We ran r²SCAN+rVV10 on SrIrIn4 [Pmma] and found that its crystallographic density D_x is 8.59 g cm⁻³, its energy relative to the most stable decomposition products is -17 meV atom⁻¹, its cohesive energy E_c is 3.83 eV/atom and its density of states at the Fermi energy is 0.23 per eV per atom.
We ran HSE06 on Mg2HgTe3 [Cmc21] and found that its calculated bandgap energy is 2.13 eV.
We ran r²SCAN+rVV10 on ordered Mg₀.₂Cd₀.₈Se [I-4, tetragonal] and found that its formation energy from the elements is -0.87 eV/atom.
We ran r²SCAN on the (11-3) surface of La2CoIrO6 [P21/c] and found that its surface energy γ is 1.31 J m-2.
When AgZnGaS₃(110) surface [I-42d, tetragonal] is calculated with r²SCAN+rVV10, the ionisation energy is 6.23 eV.
When KNaGdTaO₅ [P4/nmm, tetragonal] is calculated with HSE06, the calculated E_g (direct) is 4.86 eV.
When K2CO3 [P21/c] is calculated with r²SCAN+rVV10, the net magnetic moment μ is 0.00 μ_B/atom.
We ran an optimally tuned hybrid (PBE-based, with a spin-orbit correction) on SrGeO₃ [Pm-3m, cubic] and found that its calculated E_g^dir − E_g (optimally tuned hybrid) is 0.69 eV.
We ran HSE06 on Gd₄Ga₂O₉ [P2₁/c, monoclinic] and found that its calculated E_g (direct) is 5.22 eV, its crystallographic density D_x is 6.95 g cm⁻³ and its energy relative to the most stable decomposition products is 15 meV atom⁻¹.
We ran r²SCAN on an isolated Sn solute atom in HfVB₄ [P6/mmm, hexagonal] and found that its solution energy of Sn is 4.09 eV, its tin solution energy E_sol at saturation is 4.09 eV and its ΔV_rel(Sn) is 3.3 Å³.
When BiSnSe₂Br(100) surface [C2/m, monoclinic] is calculated with r²SCAN+rVV10, the surface energy γ is 0.22 J m-2.
When C6Te2F12 [P21/c] is calculated with HSE06, the calculated E_g (direct) is 3.02 eV.
When Cr₅Ge₃C [P6₃/mcm, hexagonal] is calculated with r²SCAN+rVV10, the net magnetic moment μ is 0.99 μ_B/atom.
When Ba₂La₂Se₅ [Cmcm, orthorhombic] is calculated with r²SCAN+rVV10, the net magnetic moment μ is 0.00 μ_B/atom.
When the point defect Oᵢ in ordered Ge₀.₅Si₀.₅S₂ [I-4, tetragonal] is calculated with SCAN, the binding energy of an extra oxygen atom to the host lattice is 1.00 eV, the partial atomic volume of a single added O atom is 19.6 Å³ and the Δμ_tot of the cell upon incorporation of a single O atom is 0.00 μB.
We ran r²SCAN on ordered BeGeAs₁.₅P₀.₅ [C2, monoclinic] and found that its static dielectric constant for point-charge screening is 11.8.
We ran r²SCAN on the (110) surface of B2 NiAl [Pm-3m] (remark: on (110), next to Ni) and found that its r2SCAN TS energy for H₂ dissociation relative to the gas-phase molecule and clean surface is 0.21 eV.
We ran r²SCAN, by a search for non-collinear orders on hexagonal TbMnO₃ (remark: 4f moments left out) and found that its total magnetic moment allowing for noncollinear order is 0.00 μB per formula unit.
We ran PET-MAD, on structures that it relaxed and DFT didn't on Mn₅GeB₂(001) surface [I4/mcm, tetragonal] (remark: on (001), next to Ge and Mn) and found that its E_ads(dissociated N₂, adjacent fragments, MLIP//MLIP) is -2.63 eV.
We ran r²SCAN+rVV10 on Cs₄Sm₄Si₄OS₁₅ [P1, triclinic] (no spin) and found that its crystallographic density D_x is 3.92 g cm⁻³.
When ZrWMoO₈ [P3m1, trigonal] is calculated with r²SCAN+D4, the formation energy from the elements is -2.61 eV/atom.
When MnCoGa [P4/nmm, tetragonal] is calculated with r²SCAN, the bulk modulus B_0 is 131 GPa.
When Sr₄Mo₃O₁₀(001) surface [I4/mmm, tetragonal] is calculated with r²SCAN, the work function φ is 1.65 eV.
When Ag₂Ta₄O₁₁ [R-3c, rhombohedral] is calculated with r²SCAN, of the electrons alone, at long wavelengths, the optical birefringence is 0.094 and the refractive index n is 2.349.
We ran r²SCAN+rVV10 on Ta₂Mo₃Si(10-12) surface [P6₃/mmc, hexagonal] and found that its work function φ is 4.27 eV.
We ran r²SCAN on Ba4Ag [P4/nbm] and found that its maximum local moment m_max is 0.08 μB, its μ_0M is 0.00 T, its magnitude of the spin polarization at the Fermi level is 0.00 % and its lowest energy among non-FM spin configurations, referenced to FM is -14 meV per magnetic atom.
We ran r²SCAN+rVV10 on RhCu₂Zn₅ [P4/mmm, tetragonal] and found that its cell volume per atom is 12.8 Å^3/atom.
We ran r²SCAN on Ti₅SiSb₂ [I4/mcm, tetragonal] and found that its crystallographic density D_x is 6.14 g cm⁻³, its energy relative to the most stable decomposition products is -35 meV atom⁻¹, its cohesive energy E_c is 4.85 eV/atom and its density of states at the Fermi energy is 0.79 per eV per atom.
When MgIr₂Al [Fm-3m, cubic] is calculated with r²SCAN, the shear modulus of elasticity is 120 GPa and the elastic modulus is 302 GPa.
We ran r²SCAN on Ag₂₆CrF₂₇ [Fm-3m, cubic] (remark: the magnetic order is undecided) and found that its maximum local moment m_max is 2.41 μB, its μ_0M is 0.04 T and its magnitude of the spin polarization at the Fermi level is 1 %.
We ran r²SCAN on BaSm₂FeTe₅(101) surface [I4/mcm, tetragonal] and found that its surface energy γ is 0.44 J m-2.
When Hf₂CuGe₄(171) surface [Cmcm, orthorhombic] is calculated with r²SCAN, the r²SCAN adsorption energy of F is -2.06 eV.